## Ti5Co4W (space group P4/mmm)
PBEsol results
589 nm reflectivity: 56.64 %
193 nm refractive index: 0.822

## Al3Zr2 (space group Fdd2), -1% isotropic strain within the (001) plane
PBEsol results
589 nm reflectivity: 52.03 %
589 nm refractive index: 3.530
extinction coefficient at 589 nm: 2.986
193 nm refractive index: 1.471
extinction coefficient at 193 nm: 2.798

## RhMo3V4 (space group P4/mmm)
r2SCAN results
589 nm reflectivity: 63.23 %
193 nm refractive index: 0.809

## Hf2WVC4 (space group R-3m)
r2SCAN results
589 nm reflectivity: 45.73 %
589 nm refractive index: 2.808
extinction coefficient at 589 nm: 2.489
193 nm refractive index: 2.078
extinction coefficient at 193 nm: 2.092